Within rev-vdW-DF2, neutral interstitial H in F6NaPtRb [P312, #149] (27-atom supercell, referenced to the pure elements) (remark: doubtful: it includes the strain energy of another functional's geometry) is found to have a formation energy of 0.23 eV.

In3LaMgPt [Pmma, #51] was studied in PBEsol+SOC, where its DOS within ~0.4 eV of EF equals 0.374 states/eV per atom.

Hf2Pd6TiZr3 [Cmmm, #65] was studied in PBEsol, where its formation enthalpy equals -0.61 eV per atom.

an InN4Sc2Y(110) slab [Imma, #74] (6.9 Å thick) was studied in HSE06, where its calculated bandgap equals 2.25 eV.

Within rVV10, neutral antisite Ga on the S sublattice in ordered GaSe0.5S0.5 [R-3m, #166] (32-atom supercell) (remark: doubtful: the moment doesn't fit the electron count, so bands are partly filled on this k-mesh) is found to have a total spin magnetic moment of the cell of 0.704 μ_B and a maximum local spin moment of 0.120 μ_B.

Within r2SCAN, a Br6CrCs2Li(10-10) slab [P-3m1, #164] (19.3 Å thick) is found to have a mean nearest-neighbour distance of 2.780 Å, a slab thickness between the outermost nuclei of 17.23 Å and a separation of the closest pair of atoms of 2.513 Å.

Within GAM, Cu2Fe4Ni3Pt3 [I4/mmm, #139] is found to have a DOS within ~0.4 eV of EF of 0.732 states/eV per atom, a spin polarization P close to the Fermi level of -55.05 % and a maximum local spin moment of 2.970 μ_B.

Within PBEsol, Hf substituting for Ta in TaVPd6 [P4/mmm] (1 in 4) (remark: doubtful: the average over energy may be far from the value at the Fermi level itself, and can even change the other way) is found to have a spin polarization P close to the Fermi level of 82.84 %.

Within EV93, Ba2HfFeO6 [Fm-3m] is found to have a DOS within ~0.4 eV of EF of 0.217 states/eV per atom, a spin polarization P close to the Fermi level of 51.47 % and a maximum local spin moment of 3.354 μ_B.

Within r2SCAN, neutral antisite Zn on the Pd sublattice (site 2 of 4) in Pd9Ta2Zn [P4/mmm, #123] (24-atom supercell) is found to have a DOS within ~0.4 eV of EF of 0.526 states/eV per atom.

Within r²SCAN+SOC, the (11-20) surface of IrSb [P63/mmc] (6.0 Å film) is found to have a calculated bandgap of 0.00 eV.

Within SevenNet-0 (machine-learned potential), a Mo4V(0001) slab [R-3m, #166] (4.5 Å thick) is found to have a specific surface energy of 3.26 J m-2.

AuCRhSr2 [P4/mmm, #123] was studied in LDA, where its calculated bandgap equals 0.00 eV.

Within r²SCAN+rVV10, a Ge-for-Mn substitution (5-fold site) in Mn3N2 [P4/mmm, #123] (1 of 24 replaced) is found to have a DOS within ~0.4 eV of EF of 0.332 states/eV per atom, a spin polarization P close to the Fermi level of -3.00 %, a total spin magnetic moment of the cell of 3.068 μ_B and a maximum local spin moment of 3.750 μ_B.

Within r²SCAN+D3(BJ), the (100) surface of AgSn [I4/m] (10.6 Å film) is found to have a DOS within ~0.2 eV of EF of 0.434 states/eV per atom.

Within PET-MAD-S 1.6 (machine-learned potential), Ag3Bi2FrK2 [R-3m, #166] is found to have a formation enthalpy of -0.33 eV per atom.

MoO4Zr [I41/amd, #141] was studied in PBEsol, where its elastic stiffness coefficient c33 equals 542.4 GPa, its elastic stiffness coefficient c44 equals 95.33 GPa, its maximum local spin moment equals 1.377 μ_B, its Poisson's ratio νH in the Hill approximation equals 0.296, its polycrystalline longitudinal sound velocity equals 8.109 km/s and its speed of sound (shear waves, polycrystal) equals 4.363 km/s.

Cd substituting for Cu in Ag2CuTaTe4 [P-42m] (1 in 4) was studied in HSE06, where its calculated maximum bandgap in the neighbourhood of the Fermi energy equals 1.769 eV and its calculated energy gap between occupied and unoccupied states equals 0.000 eV.

an ordered Sn0.5Ge0.5(10-11) slab [P63/mmc, #194] (10.9 Å film with H-terminated surfaces) was studied in HSE06, where its electron affinity equals 3.62 eV.

Within LDA, a Ge-for-O substitution (site 3 of 5) in B-type O3Y2 (1 of 27 replaced) (remark: doubtful: it includes the strain energy of another functional's geometry) is found to have a substitution energy E_sub of 10.48 eV.

Within HSE06, a neutral In-on-Sc antisite (site 2 of 2) in MgSc4In3 [Pmma] (32-atom cell, from the pure elements) (remark: doubtful: it includes the strain energy of another functional's geometry) is found to have a formation energy of 0.68 eV.

A Te-for-Se substitution in PbSSeSn [P21/m, #11] (1 of 8 replaced) was studied in PBEsol, where its substitution energy E_sub equals 0.50 eV.

a PbSSe2Sn2(110) slab [I4/mmm, #139] (8.9 Å thick) was studied in HSE06, where its ionisation energy equals 4.17 eV.

Within r2SCAN, the (110) surface of Cs2TlMnCl6 [Fm-3m] (11.2 Å film) is found to have a specific surface energy of 0.19 J m-2.

The (001) surface of CsTiTe2 [C2/c] (8.8 Å film) was studied in HSE06, where its calculated bandgap equals 1.47 eV.

Within PBEsol, a CuNiSi2Zr(100) slab [I-4m2, #119] (5.6 Å thick) is found to have a workfunction of 4.62 eV.

A Zr-for-Hf substitution (next to 12 Al, 1 Hf and 3 Ti) in ordered Hf0.75Ti0.25Al2 [R3m, #160] (1 of 12 replaced) was studied in r²SCAN+SOC (remark: doubtful: it includes the strain energy of another functional's geometry), where its substitution energy E_sub equals -0.29 eV.

Within HSEsol, the (10-11) surface of Li6UO6 [R-3m] (15.5 Å film) is found to have an electron affinity of 1.66 eV.

Within LDA, the (100) surface of HfMn2P2 [I4/mmm] (5.7 Å film) is found to have a magnetic moment per atom of 0.17 μB per atom.

Within SevenNet-0 (machine-learned potential), AlLa2O6Ru [R-3, #148] is found to have a lowest Γ-point phonon frequency excluding acoustic modes (imaginary reported as negative) of 81.68 1/cm.

Within PBEsol, an ordered LaP0.5As0.5(11-20) slab [R-3m, #166] (8.5 Å thick) is found to have a calculated minimum direct band gap of 0.300 eV.

HfNiSi2Ti [I-4m2, #119] was studied in PBEsol, where its formation enthalpy equals -0.58 eV per atom.